Computed values

According to r²SCAN, the (010) surface of BaNiZn2 (Cmcm) (no spin) has a surface energy of 0.60 J/m2.

According to r²SCAN, the (111) facet of CrB-type YSi has a surface energy of 1.16 J/m2.

According to r²SCAN, the (1-11) facet of triclinic NbWO5 (P-1, no. 2) (remark: perhaps lowered by a distortion) has a surface energy of 0.97 J/m2.

At the r2SCAN+rVV10 level, the (11-2) surface of C4P2F12 (P21/c) shows a surface energy of 0.10 J/m2.